DFT results

* YZrFe6B4 in Pmmm: r2SCAN Y 4d contribution to N(EF) in states per eV per Y atom 0.18, Zr 4d contribution to N(EF) in states per eV per Zr atom 0.34, Fe 3d contribution to N(EF) in states per eV per Fe atom 0.75, B 2p contribution to N(EF) in states per eV per B atom 0.12
* Hf2Rh3Pt3 in Pmmm: r2SCAN Hf 5d contribution to N(EF) in states per eV per Hf atom 0.15, Rh 4d contribution to N(EF) in states per eV per Rh atom 1.00, Pt 5d contribution to N(EF) in states per eV per Pt atom 0.58
* CaLaMgZn in P4mm: r2SCAN Ca 3d contribution to N(EF) in states per eV per Ca atom 0.63, La 5d contribution to N(EF) in states per eV per La atom 1.43, La 4f contribution to N(EF) in states per eV per La atom 0.15, Zn 3d contribution to N(EF) in states per eV per Zn atom 0.011
* TiCoPdZn in P4mm: r2SCAN Ti 3d contribution to N(EF) in states per eV per Ti atom 0.65, Co 3d contribution to N(EF) in states per eV per Co atom 0.26, Pd 4d contribution to N(EF) in states per eV per Pd atom 0.19, Zn 3d contribution to N(EF) in states per eV per Zn atom 0.009